Simulation summary

We ran DFT-PBEsol on wurtzite AlN co-doped with Ca (12.5% of cation sites) and Zr (12.5% of cation sites) (stress-free, one quasi-random Al36Ca6Zr6N48 cell, uniform polarization reversal through the layered hexagonal structure) (remark: not checked against measurements) and found that its activation barrier for ferroelectric switching is 130.5 meV per formula unit, its energy offset of the reversed-polarization state from the starting state, without dopant migration is -9.1 meV per formula unit and its spontaneous polarization Ps (half the switched charge along c) is 113.9 μC cm⁻².
When strontium-doped HfO2 in the polar Pca2_1 phase, Sr on 3.12% of cation sites with compensating V_O on 1.56% of O sites ((111) film at -1% biaxial strain, one quasi-random Hf31SrO63 cell, uniform polarization reversal through the tetragonal structure) is calculated with DFT (r2SCAN) (remark: not checked against measurements; the tetragonal structure is distorted), the activation barrier for ferroelectric switching is 67.7 meV per formula unit, the energy offset of the reversed-polarization state from the starting state, without dopant migration is 34.3 meV per formula unit and the spontaneous polarization Ps (half the switched charge along c) is 49.6 μC cm⁻².